BaCaCu2AsP [#12]
functional: r2SCAN meta-GGA
mean distance from the Cu site to its 3 nearest neighbours: 2.409 Å